{"compound": "bare Ru(0001) versus methylated amorphous SiO2 (a model of SiOCH), with 2.8 Si-CH3 and 1.4 OH per nm²", "system": "initial uptake of (ethylcyclopentadienyl)(pyrrolyl)ruthenium after the inhibitor (dimethylamino)trimethylsilane (100 Pa; a layer with a one-molecule gap in each cell wherever it stays, which leaves SiOCH with none), precursor at 10 Pa", "method": "transition-state theory on rev-vdW-DF2//r²SCAN+rVV10 (no better than guessing on published processes)", "remark": "this method missed its lab check on sticking probabilities; first steps on ideal surfaces, not a film's selectivity; one patch of a glass that a learned potential made; the limits are for a further step that takes 1 s or no time; the slab may have a lower form; this approach missed its lab check on selectivity; uptake on Ru(0001) may be too high", "lower bound on log10(r_uptake on Ru(0001) / r_uptake on SiOCH) at 350 °C": 7.2, "upper bound on log10 of the uptake-rate ratio, Ru(0001) to SiOCH, at 350 °C": 9.0}
{"compound": "(Mg, Zr)-codoped w-AlN with Mg on 16.7% and Zr on 16.7% of cation sites", "system": "stress-free, one quasi-random Al32Mg8Zr8N48 cell", "method": "r2SCAN", "remark": "the same calculation in r2SCAN+rVV10 missed its lab check", "electromechanical coupling coefficient k_t² [%]": 16.5}
{"compound": "the gas-phase silylation TaBr5 + SiH2Cl2 → Ta(SiHCl2)Br4 + HBr", "method": "ωB97M-V//ωB97X-D3(BJ)", "remark": "not checked against measurements", "ΔrH(298 K) [kJ/mol]": 101.6, "reaction Gibbs energy ΔrG at 100 °C and 1 bar [kJ/mol]": 106.4, "reaction Gibbs energy ΔrG at 200 °C and 1 bar [kJ/mol]": 108.1, "reaction Gibbs energy ΔrG at 300 °C and 1 bar [kJ/mol]": 109.7, "reaction Gibbs energy ΔrG at 400 °C and 1 bar [kJ/mol]": 111.2}
{"compound": "the reaction SiOC(CH3)(CHC(CH3)(O))* → acac* + Si* on Ru/Si-terminated CsCl-type RuSi(110)", "system": "acac: acetylacetonate", "method": "harmonic transition-state theory on rev-vdW-DF2", "remark": "this method missed its lab check on barriers", "log10 of the forward rate coefficient in s⁻¹ at 200 °C": 4.5, "log10 of the forward rate coefficient in s⁻¹ at 300 °C": 5.9, "log10 of the forward rate coefficient in s⁻¹ at 400 °C": 6.8, "lg(k_rev/s⁻¹) at 300 °C, site-normalised, unit coverages": 10.2}
{"compound": "rutile-phase TiO₂ containing 2 Al in place of Ti and 1 vacant O site per 16 formula units", "system": "lowest arrangement found, (100) film at +2% biaxial strain, space group P1", "method": "r²SCAN+rVV10", "remark": "not checked against measurements; the rutile cell can't hold a distortion that may lower it", "strain energy relative to the unstrained cell [meV per formula unit]": 24.4, "avg. in-plane stress (tensile +, compressive −) [GPa]": 6.2}
{"compound": "the gas-phase ion-pair formation e⁻ + GaMeCl2 → GaCl2⁻ + CH3⁺ + e⁻", "method": "B2GP-PLYP-D3(BJ)//ωB97X-D3(BJ)", "remark": "not checked against measurements", "thermochemical threshold Eth(0 K) [eV]": 9.92}
{"compound": "Mo(110), with half a layer of O in threefold hollows (2×1)", "system": "F atom (bonded to 3 Mo of the surface) of reacted SiF4 (split into F3Si (on O) and F (on Mo)), coverage 0.89 per nm²", "method": "PBEsol ΔSCF on r²SCAN+rVV10 geometries", "remark": "not checked against measurements; other products may be lower", "F 1s binding energy plus the adsorbate-free surface's work function minus the 1s binding energy of F bonded to Si in gaseous SiF₄ [eV]": -4.94}
{"compound": "gaseous SeO(OH)", "system": "name: hydroxooxoselenium", "method": "binary-encounter-Bethe (BEB) theory on Hartree-Fock orbitals with an ωB97M-V threshold", "remark": "not checked against measurements", "electron collisional ionisation rate coefficient in a Maxwellian plasma with kT_e = 2 eV [m³/s]": 1.3e-16, "electron collisional ionisation rate coefficient in a Maxwellian plasma with kT_e = 3 eV [m³/s]": 1e-15, "electron collisional ionisation rate coefficient in a Maxwellian plasma with kT_e = 5 eV [m³/s]": 6.8e-15, "electron collisional ionisation rate coefficient in a Maxwellian plasma with kT_e = 10 eV [m³/s]": 3.8e-14}
{"compound": "HF adsorbed on Si(111), with one Cl on each top Si atom", "system": "coverage 0.87 per nm², intact", "method": "r²SCAN+rVV10", "smallest interatomic distance between non-bonded adsorbate H and surface Cl atoms [Å]": 2.66, "largest F-H bond length change, adsorbed minus free molecule [Å]": 0.005}
{"compound": "amorphous SiO2 with 4.1 OH per nm²", "system": "chlorotrimethylsilane adsorbed, 1.45 nm² cell", "method": "rev-vdW-DF2//r²SCAN+rVV10", "remark": "not checked against measurements; one patch of a glass that a learned potential made; the slab has a lower form", "E_ads of the molecule (negative = bound) [eV]": -0.82}
{"compound": "amorphous In-Ga-Zn oxide (In:Ga:Zn = 5:1:6)", "system": "In atom (bonded to 5 O and 1 H; to 5 O without the defect; 2.36 Å from the defect) at an O vacancy holding two H (charge 0; as two H on metals; the missing O was bonded to 3 In; nearest metals In at 2.0 Å, In at 2.4 Å, In at 2.5 Å, In at 2.6 Å and In at 3.1 Å)", "method": "HSE06 on r²SCAN geometries", "remark": "such values missed their lab check, which had only other elements; a learned potential made the glass; includes a lasting rearrangement of the glass", "C_Q(¹¹⁵In) [MHz]": -274}
{"compound": "isolated Ga⁰–Zr⁰ atom pair", "system": "lowest electronic state found, relative to the separate atoms", "method": "scalar-relativistic PBE0", "remark": "not checked against measurements", "interatomic potential at 0.3 Å [eV]": 7952.0, "interatomic potential at 0.35 Å [eV]": 5357.8, "interatomic potential at 0.4 Å [eV]": 3720.5, "interatomic potential at 0.45 Å [eV]": 2650.6, "interatomic potential at 0.5 Å [eV]": 1951.2, "interatomic potential at 0.6 Å [eV]": 1068.3}
{"compound": "amorphous In-Ga oxide (In:Ga = 2:1)", "system": "In atom (neighbours O at 2.09, 2.10, 2.10, 2.18 and 2.24 Å; nearest metal Ga at 3.06 Å; 2.33 Å from the defect) at an O vacancy (charge +1; the missing O was bonded to 3 In; nearest metals In at 1.9 Å, In at 2.1 Å, In at 2.3 Å, In at 3.4 Å and In at 3.4 Å)", "method": "r2SCAN", "remark": "not checked against measurements; a learned potential made the glass; this method's Ga and In couplings were 30 to 70% too small in two measured radicals; the isotropic part lacks core polarization; this form is never the stable one in HSE06", "isotropic hyperfine parameter a for In-115 [MHz]": 80.9, "¹¹⁵In hyperfine coupling tensor principal component (smallest in magnitude) [MHz]": 78.5, "¹¹⁵In hyperfine coupling tensor principal component (intermediate in magnitude) [MHz]": 79.2, "largest-magnitude principal value of the ¹¹⁵In hyperfine tensor [MHz]": 84.8}
{"compound": "Al(CH₃)₂ClI* → Al(CH₃)₂Cl* + I* on the Al-terminated Al₃Ti(110) surface", "method": "rev-vdW-DF2", "r(Al···I) of the scissile bond in the transition structure [Å]": 3.38, "magnitude of the imaginary vibrational wavenumber at the saddle point, slab kept rigid [cm-1]": 49, "net Bader charge of the adsorbate at the transition state [e]": -0.85, "zero-point vibrational energy correction to the forward reaction barrier [eV]": -0.01}
{"compound": "4H-silicon carbide", "space_group": "P6₃mc", "system": "Mg on the Si site (Mg_Si), 4H polytype, charge 0, spin 1, on the quasi-cubic site of Si, about Cs symmetry", "method": "HSE06", "N↑ − N↓ summed over all C atoms [electrons]": 1.85, "N↑ − N↓ summed over all Mg atoms [electrons]": 0.10, "N↑ − N↓ summed over all Si atoms [electrons]": 0.05}
{"compound": "titanium disilicide (TiSi₂)", "space_group": "Fddd", "system": "interstitial N (Nᵢ) diffusion, with a the shortest axis and c the longest", "method": "PBEsol on rescaled r²SCAN geometries", "remark": "not checked against measurements", "diffusion barrier in the (001) plane without zero-point correction [eV]": 0.89, "energy barrier to diffusion parallel to the (001) plane with zero-point vibrational energy from r2SCAN [eV]": 0.85}
{"compound": "oxygen vacancy (V_O) in amorphous indium zinc oxide with In:Zn = 1:3", "system": "mean over sites", "method": "HSE06", "remark": "a learned potential made the glass; not checked against measurements; the RPA puts such levels lower in energy; leaves out sites that trap nothing, so probably too deep for the whole film; some of its traps are shallow in r2SCAN, and may ionise in a larger cell", "trap depth Ec − Et (2+/0) [eV]": -0.30, "thermodynamic transition level ε(+2/0) measured downwards from the CBM, after any downhill hop in each charge state [eV]": -0.41, "(+2/0) level depth below EC, both charge states fixed at one site [eV]": -0.15}
{"compound": "CH₃C(CH₂)NH₂ adsorbate on Ni-terminated δ-Ni₂Si(100) (lattice axes b < a < c)", "method": "rev-vdW-DF2", "remark": "this method missed its lab check on binding energies", "harmonic free energy of adsorption at 10 Pa and 200 °C [eV]": -0.47, "harmonic free energy of adsorption at 10 Pa and 300 °C [eV]": -0.19, "harmonic free energy of adsorption at 10 Pa and 400 °C [eV]": 0.09}
{"compound": "MgO (halite structure)", "system": "(001) film clamped to the lattice of NbN, space group I4/mmm, pseudocubic axes a ≤ b, single domain at 0 K and fixed strain", "method": "LDA", "remark": "not checked against measurements; r2SCAN+rVV10 misses the rise in permittivity seen in real (Be,Mg)O films", "large-signal out-of-plane permittivity over ±1 MV/cm": 6.85, "out-of-plane induced polarization at 1 MV/cm [μC/cm²]": 0.52, "electrostatic energy density stored at 1 MV/cm along the film normal [J/cm³]": 0.26}
{"compound": "surface reaction RuCl₄(ads) + Al(ads) → RuCl₃(ads) + AlCl(ads) on Ru(0001)", "method": "RPBE//rev-vdW-DF2", "remark": "further bonds break past the saddle", "Ea relative to separately adsorbed reactants [eV]": 0.36}
{"compound": "copper (111) surface, bare before adsorption, with 4.6 × 10¹⁴ N atoms/cm² adsorbed", "system": "reaction NH3(g) → N(surface) + 3/2 H2(g), 0.66 nm² cell", "method": "r²SCAN+rVV10", "remark": "this method missed its lab check; a rebuilt layer, which a real surface needn't reach", "average reaction energy from zero to this coverage [eV]": 1.91}
{"compound": "pristine Ir(111)", "system": "Cl atom (bonded to Hf) of intact adsorbed HfCl4, coverage 0.98 per nm²", "method": "PBEsol ΔSCF on r²SCAN+rVV10 geometries", "remark": "not checked against measurements; a charge-transfer final state, so the main line may lie higher", "Cl 2p3/2 binding energy plus the adsorbate-free surface's work function minus the 2p3/2 binding energy of Cl bonded to Hf in gaseous HfCl₄ [eV]": -2.28}
{"compound": "germanium (Ge)", "space_group": "Fd3̄m", "system": "1/2[11̄0](111) slip, in the shuffle set, with 10×10²⁰ free holes per cm³", "method": "HSE06 on r²SCAN geometries", "remark": "not checked against measurements; the cell has little or no gap", "γus (normal and lateral relaxation) [mJ/m²]": 1516}
{"compound": "gaseous ZnCl(OMe)⁻", "system": "doublet, anion of: chloro(methoxo)zinc", "method": "ωB97X-D3(BJ)", "interatomic distance d(Zn-Cl) [Å]": 2.304, "interatomic distance d(Zn-O) [Å]": 1.894, "bond angle ∠(Cl–Zn–O) [deg]": 115}